Simulation summary

| crystal | system | theory | remark | calculated band gap E_g (at the transition state) [eV] |
|---|---|---|---|---|
| polar orthorhombic (Pca21) HfO2 | (001) film at +1% biaxial strain, uniform polarization reversal with the polar and spacer layers swapping roles | HSE06 on r²SCAN+rVV10 geometries | the band's highest image may be no saddle | 6.42 |